DFT results

DFT (r2SCAN) gives intermetallic HfAgZn2 in Fm-3m (in the LaAgZn2 lattice) a single-crystal elastic constant C44 of 16.74 GPa, a VRH Poisson's ratio of 0.321, a speed of sound (longitudinal, polycrystalline) of 2.246 km s⁻¹, a polycrystalline transverse sound velocity of 1.153 km s⁻¹ and an elastic-constant Debye temperature T_D of 140.0 K. EAM (force field) gives intermetallic Ti2CuAl2 in R3m a single-crystal elastic constant C44 of 23.85 GPa, a VRH Poisson's ratio of 0.349, a speed of sound (longitudinal, polycrystalline) of 5.319 km s⁻¹, a polycrystalline transverse sound velocity of 2.560 km s⁻¹ and an elastic-constant Debye temperature T_D of 337.3 K. BEEF-vdW gives B2 RuTi a single-crystal elastic constant C44 of 87.62 GPa, a VRH Poisson's ratio of 0.280, a speed of sound (longitudinal, polycrystalline) of 6.495 km s⁻¹, a polycrystalline transverse sound velocity of 3.588 km s⁻¹ and an elastic-constant Debye temperature T_D of 486.0 K. EAM (force field) gives intermetallic Ni7Ag2 in P-62m (in the Ni7Cu2 lattice) a single-crystal elastic constant C44 of 9.84 GPa, a VRH Poisson's ratio of 0.425, a speed of sound (longitudinal, polycrystalline) of 4.965 km s⁻¹, a polycrystalline transverse sound velocity of 1.794 km s⁻¹ and an elastic-constant Debye temperature T_D of 269.9 K. PET-MAD-S 1.6 (machine-learned potential) predicts that intermetallic Ta5Zn3 in I4/mcm has a single-crystal elastic constant C44 of 57.33 GPa, a VRH Poisson's ratio of 0.312, a speed of sound (longitudinal, polycrystalline) of 4.323 km s⁻¹, a polycrystalline transverse sound velocity of 2.261 km s⁻¹ and an elastic-constant Debye temperature T_D of 297.1 K. DFT (PBEsol) gives RbCrS2O8 in P-3 a single-crystal elastic constant C44 of 22.65 GPa, a maximum spin magnetic moment on a single atom of 2.766 μB, a magnetocrystalline anisotropy per atom (positive favours an easy axis over an easy plane) of 0.002 meV/atom, a K_u of 0.022 MJ/m³, a M_orb for the most magnetic atomic species of -0.039 μB and a VRH Poisson's ratio of 0.165. PET-OMat-S (machine-learned potential) gives intermetallic Mn2CoPtNi2 in P4mm a single-crystal elastic constant C44 of 112.4 GPa and a VRH Poisson's ratio of 0.390. SevenNet-l3i5 (machine-learned potential) predicts that intermetallic MnGaAl in P4_2/mmc has a single-crystal elastic constant C44 of 47.33 GPa, a VRH Poisson's ratio of 0.277, a speed of sound (longitudinal, polycrystalline) of 5.727 km s⁻¹, a polycrystalline transverse sound velocity of 3.183 km s⁻¹ and an elastic-constant Debye temperature T_D of 419.4 K.